First-principles data

| compound | space group | system | functional | result |
|---|---|---|---|---|
| Sc2TcCo | Fm-3m | (311) surface | r2SCAN+rVV10 | work function 3.4 eV |
| (NO)(PF6) | P-1 | - | r2SCAN+rVV10 | magnetic moment 0.0 μB per atom |
| V2LaB6 | Immm, No. 71 | - | a search for other structures (r2SCAN, from learned potentials' guesses) | height above the crystal of the lowest other structure that a search finds 56 meV per atom |
| TeI2 | Pnnm, No. 58 | - | r2SCAN meta-GGA | density 5.00 g/cm³; energy above competing phases 74 meV/atom; cohesive energy 1.64 eV/atom |
| AgCs2F4 | Cmce, No. 64 | - | r2SCAN meta-GGA | shear modulus 12 GPa; Young's modulus 31 GPa |
| GaFe7Ba8Si4O28 | P2, No. 3 | - | r2SCAN+U | calculated least direct gap 2.12 eV |
| ScAsS | P-3m1, No. 164 | - | r2SCAN meta-GGA | volume 23 Å³ per atom |
| WB6O12 | R-3, No. 148 | temperature: 300 | r2SCAN meta-GGA | lattice thermal conductivity along c at 300 K by the Boltzmann equation in r2SCAN 3.52 W/(m K) |
| AlZn2Be2Pr | Cmmm, No. 65 | - | a learned potential, on a structure that the potential relaxed and DFT didn't | volume by a learned potential, on a structure that it relaxed and DFT didn't 15.66 Å³ per atom; formation energy by a learned potential, on a structure that it relaxed and DFT didn't -0.168 eV per atom; energy above rivals by a learned potential, on a structure that it relaxed and DFT didn't 140 meV per atom |
| Ba2CeS4 | Pbam | - | strained cells' stresses (r2SCAN+rVV10) | longitudinal modulus, as AMSET was given it 80 GPa |
| Mg2SeS | P-4m2 | temperature: 300 | Boltzmann equation in PET-MAD, on a structure that the potential relaxed and DFT didn't | share of the lattice thermal conductivity that is tunnelling between modes at 300 K by the Boltzmann equation in a learned potential 0.40 %; share of the heat-carrying phonons' scattering that is by four-phonon collisions at 300 K by the Boltzmann equation in a learned potential 10.1 %; free path beyond which half of the heat is carried at 300 K by the Boltzmann equation in a learned potential 108.8 nm; lattice thermal conductivity along a at 300 K by the Boltzmann equation in a learned potential 23.53 W/(m K); lattice thermal conductivity along b at 300 K by the Boltzmann equation in a learned potential 23.53 W/(m K); lattice thermal conductivity along c at 300 K by the Boltzmann equation in a learned potential 18.32 W/(m K) |
| Bi4In2YLa | Pm, No. 6 | - | r2SCAN+rVV10 | density 8.91 g/cm³; energy above competing phases 4 meV/atom; cohesive energy 3.63 eV/atom; states at Fermi level 0.25 per eV per atom |